Computed values

compound & space group & theory & result \\
\hline
trigonal Ba3Te2S & P-3m1 & r2SCAN+rVV10 & electrons per atom (filled shells, Ba 5p) 6.0; band centre from the valence band top (filled shells, Ba 5p) -12.46 eV; electrons per atom (filled shells, Te 5s) 1.8; band centre from the valence band top (filled shells, Te 5s) -9.24 eV; electrons per atom (filled shells, Te 5p) 5.4; band centre from the valence band top (filled shells, Te 5p) -0.93 eV \\
orthorhombic BaAgBi3 & Pmn21 & r2SCAN+rVV10 & electrons per atom (filled shells, Ba 5p) 6.0; band centre from the Fermi level (filled shells, Ba 5p) -14.06 eV; electrons per atom (filled shells, Ag 4d) 9.8; band centre from the Fermi level (filled shells, Ag 4d) -4.83 eV; electrons per atom (filled shells, Bi 6s) 1.9; band centre from the Fermi level (filled shells, Bi 6s) -10.80 eV \\
PrNi4B & P6/mmm & r2SCAN & electrons per atom (filled shells, Pr 5d) 2.5; band centre from the Fermi level (filled shells, Pr 5d) -3.01 eV; electrons per atom (filled shells, Ni 3d) 8.8; band centre from the Fermi level (filled shells, Ni 3d) -2.09 eV; electrons per atom (filled shells, B 2p) 2.6; band centre from the Fermi level (filled shells, B 2p) -4.31 eV \\
Y3Fe2Ru4 & P-1 & r2SCAN & electrons per atom (filled shells, Y 4d) 2.1; band centre from the Fermi level (filled shells, Y 4d) -2.20 eV; electrons per atom (filled shells, Fe 3d) 6.6; band centre from the Fermi level (filled shells, Fe 3d) -2.82 eV; electrons per atom (filled shells, Ru 4d) 7.4; band centre from the Fermi level (filled shells, Ru 4d) -2.36 eV \\
BaMg(CO3)2 & R-3m & r2SCAN & electrons per atom (filled shells, Ba 5p) 6.0; band centre from the valence band top (filled shells, Ba 5p) -11.02 eV; electrons per atom (filled shells, C 2p) 1.4; band centre from the valence band top (filled shells, C 2p) -6.33 eV; electrons per atom (filled shells, O 2p) 4.9; band centre from the valence band top (filled shells, O 2p) -3.49 eV \\
monoclinic KThO(AsO4) & C2/c & r2SCAN & electrons per atom (filled shells, As 4s) 0.5; band centre from the valence band top (filled shells, As 4s) -8.65 eV; electrons per atom (filled shells, As 4p) 1.2; band centre from the valence band top (filled shells, As 4p) -5.15 eV; electrons per atom (filled shells, O 2p) 4.9; band centre from the valence band top (filled shells, O 2p) -2.56 eV \\
triclinic C18H18SiSn & P-1 & r2SCAN+rVV10 & electrons per atom (filled shells, C 2p) 3.2; band centre from the valence band top (filled shells, C 2p) -4.21 eV; electrons per atom (filled shells, H 1s) 0.8; band centre from the valence band top (filled shells, H 1s) -4.68 eV \\
monoclinic Ti2Rh3Ir3 & Pm & r2SCAN & electrons per atom (filled shells, Ti 3d) 2.8; band centre from the Fermi level (filled shells, Ti 3d) -2.49 eV; electrons per atom (filled shells, Rh 4d) 8.2; band centre from the Fermi level (filled shells, Rh 4d) -3.02 eV; electrons per atom (filled shells, Ir 5d) 7.9; band centre from the Fermi level (filled shells, Ir 5d) -3.31 eV \\
monoclinic K4RuO5 & C2 & r2SCAN & electrons per atom (filled shells, K 3p) 5.9; band centre from the valence band top (filled shells, K 3p) -13.31 eV; electrons per atom (filled shells, Ru 4d) 5.4; band centre from the valence band top (filled shells, Ru 4d) -5.03 eV; electrons per atom (filled shells, O 2p) 5.0; band centre from the valence band top (filled shells, O 2p) -2.68 eV \\
triclinic Zn2MnTaO6 & P1 & r2SCAN+U & electrons per atom (filled shells, Zn 3d) 9.9; band centre from the valence band top (filled shells, Zn 3d) -5.07 eV; electrons per atom (filled shells, Mn 3d) 4.9; band centre from the valence band top (filled shells, Mn 3d) -3.64 eV; electrons per atom (filled shells, Ta 5d) 2.3; band centre from the valence band top (filled shells, Ta 5d) -4.71 eV \\
monoclinic C8H12Br2O4 & P21/c & r2SCAN+rVV10 & electrons per atom (filled shells, C 2p) 2.7; band centre from the valence band top (filled shells, C 2p) -4.54 eV; electrons per atom (filled shells, H 1s) 0.7; band centre from the valence band top (filled shells, H 1s) -4.62 eV; electrons per atom (filled shells, O 2p) 4.4; band centre from the valence band top (filled shells, O 2p) -3.28 eV \\
monoclinic P4N4F8 & P21/c & r2SCAN+rVV10 & electrons per atom (filled shells, P 3p) 1.2; band centre from the valence band top (filled shells, P 3p) -6.89 eV; electrons per atom (filled shells, N 2p) 4.4; band centre from the valence band top (filled shells, N 2p) -2.87 eV; electrons per atom (filled shells, F 2p) 5.4; band centre from the valence band top (filled shells, F 2p) -5.67 eV \\
monoclinic La4Cu2ZnMoO12 & C2/m & r2SCAN+U & electrons per atom (filled shells, Zn 3d) 9.9; band centre from the valence band top (filled shells, Zn 3d) -5.04 eV; electrons per atom (filled shells, Mo 4d) 3.3; band centre from the valence band top (filled shells, Mo 4d) -4.95 eV; electrons per atom (filled shells, O 2p) 4.9; band centre from the valence band top (filled shells, O 2p) -2.30 eV \\
orthorhombic AgPd2F11 & Ibam & r2SCAN+rVV10 & electrons per atom (filled shells, Ag 4d) 9.2; band centre from the valence band top (filled shells, Ag 4d) -3.16 eV; electrons per atom (filled shells, Pd 4d) 7.5; band centre from the valence band top (filled shells, Pd 4d) -3.77 eV; electrons per atom (filled shells, F 2p) 5.5; band centre from the valence band top (filled shells, F 2p) -2.83 eV \\
LaTaVGe2 & I-4m2 & r2SCAN & electrons per atom (filled shells, V 3d) 3.9; band centre from the Fermi level (filled shells, V 3d) -1.32 eV; electrons per atom (filled shells, Ge 4s) 1.3; band centre from the Fermi level (filled shells, Ge 4s) -8.90 eV; electrons per atom (filled shells, Ge 4p) 3.0; band centre from the Fermi level (filled shells, Ge 4p) -2.80 eV \\
tetragonal FeRh4Zn2Si & P4/mmm & r2SCAN & electrons per atom (filled shells, Fe 3d) 6.4; band centre from the Fermi level (filled shells, Fe 3d) -3.92 eV; electrons per atom (filled shells, Rh 4d) 8.6; band centre from the Fermi level (filled shells, Rh 4d) -2.91 eV; electrons per atom (filled shells, Zn 3d) 10; band centre from the Fermi level (filled shells, Zn 3d) -7.38 eV \\